DFT results

| Formula | Space group | Theory | Bulk modulus K [GPa] | lab value |
|---|---|---|---|---|
| zinc-blende AlAs | F-43m | TPSS | 71 | bulk modulus = 75.3 GPa |